According to ωB97M-V//r2SCAN+rVV10 with a CCSD(T) cluster correction, the etch step (*O)2Si(OH)2 + HF(g) → (*O)2SiF(OH) + H2O(g) (HF replacing OH, with a neighbouring group of the surface as the proton's relay) on amorphous SiO2 with 4.1 OH per nm² (at a site where one Si atom starts bonded to O at 1.60, O at 1.63, O at 1.64, O at 1.64 Å, 1.45 nm² cell) (remark: r2SCAN+rVV10 missed its lab check on barriers; one patch of a glass that a learned potential made; one site of one small amorphous model; the surface is metastable, as it has a lower form) has an energy barrier from the adsorbed state of 1.09 eV, an apparent activation barrier relative to the separated reactants of 0.39 eV and a reverse barrier from the adsorbed products of 0.73 eV.
According to HSE06-D3(BJ)//r2SCAN+rVV10 with a ωB97M-V cluster correction, the reaction H2O(g) → OH* + H* (dissociative adsorption) at the two atoms of one dimer (bare Si and bare Si) on otherwise Cl-covered Si(001)-2×1 (2.36 nm² cell) (remark: r2SCAN+rVV10 missed its lab check on barriers) has a reaction barrier with respect to the adsorbed initial state of 0.62 eV, a transition state energy ETS referenced to the non-interacting reactants of -0.63 eV and a backward energy barrier of 2.30 eV.
At the RPBE//r2SCAN+rVV10 level, the reaction H* + H* → H2(g) (recombinative desorption) at neighbouring atoms of two dimers in one row (Si-H and Si-H) on otherwise clean Si0.5Ge0.5(001)-2×1, strained to the lattice of Si (−2.0%) (2.36 nm² cell) (remark: r2SCAN+rVV10 missed its lab check on barriers; a higher saddle may lie on the way; one random arrangement of the alloy) shows an activation energy of 2.16 eV and a reverse barrier from the adsorbed products of 0.71 eV.
According to HSE06-D3(BJ)//r2SCAN+rVV10, the ligand transfer F* + SiBr4 → Br* + SiFBr3, which hands Br to a top Hf atom (originally bonded to 5 F and 1 O) on amorphous HfO2 with 6.7 F per nm² (1.19 nm² cell) (remark: r2SCAN+rVV10 missed its lab check on barriers; a higher saddle may lie on the way; one patch of a glass that a learned potential made; the barrier may be largely the molecule's release from another site; the surface is metastable, as it has a lower form) has an energy barrier from the adsorbed state of 0.94 eV, an apparent activation barrier relative to the separated reactants of -0.03 eV, a reverse barrier from the adsorbed products of 1.10 eV and an overall activation barrier including product desorption (maximum energy increase from any state to a subsequent one) of 0.94 eV.
According to r2SCAN+rVV10, the reaction N-H* + PCl3 → N-PCl2* + HCl on amorphous Si3N4 with 4.3 NH2 and 4.3 NH per nm² (1.16 nm² cell) (remark: this method missed its lab check on barriers; its edge-sharing tetrahedra may be unusually reactive; one patch of a glass that a learned potential made; the adsorbed molecule has a nearly broken bond; the slab has a lower form) has a reaction barrier from the adsorbed state of 0.47 eV.
According to r2SCAN+rVV10, the reaction pyrrole → NC4H4* + H* (by N-H scission) on non-crystalline Al2O3 with 7.2 surface OH groups per square nanometer (1.11 nm² supercell) (remark: this method missed its lab check on barriers; includes a surface proton's move; one patch of a glass that a learned potential made; the slab has a lower form) has a reaction barrier from the adsorbed state of 1.27 eV.